RPBE gives Ga1 Sb1 (space group F-43m) (under equibiaxial tensile strain in the (100) plane, relaxed along the normal) (remark: not checked against measurements) an ideal biaxial strength (first maximum of the true stress) of 5.94 GPa and an engineering strain at the ideal biaxial strength of 17 %.
RPBE predicts that Co (space group P63/mmc) (in biaxial tension in (10-10), equal strains in the plane, free along its normal) (remark: not checked against measurements; the functionals may not fail in the same way; in PBEsol an instability sets in before the peak) has an ideal biaxial strength (first maximum of the true stress) of 17.2 GPa and an engineering strain at the ideal biaxial strength of 8.5 %.